First-principles data

Compound & Space group & Method & Calculated least direct gap [eV] & expt. \\
\hline
AlGeTe3 & P-31m, trigonal & r²SCAN+D4 & 1.54 & - \\
Hg2BiF5 & Pmc2_1, orthorhombic & r²SCAN & 3.00 & - \\
WSnO4 & P2_1/c, monoclinic & r²SCAN & 2.46 & WSnO4 (β, cubic, P213): band gap = 2.6 eV \\
InGe2Se2Br3 & R3m, rhombohedral & HSE06 & 2.02 & - \\